DFT results

Q: What does PBEsol on r²SCAN+rVV10 geometries give for an unsupported 12-cation-layer ZrO₂ (100) slab cleaved from the antipolar Pbca phase (indexed with a = 10.1 Å, b = 5.3 Å, c = 5.1 Å, no adsorbates) (remark: not checked against measurements)?
A: The surface energy (mean of both faces) is 1.7 J/m², the energy relative to the bulk monoclinic (P21/c) phase is 280.9 meV per cation, the energy of the crystal that it was cut from relative to the bulk monoclinic (P21/c) phase is 41.0 meV per cation and the magnitude of the difference between its faces' vacuum levels is 0.01 eV.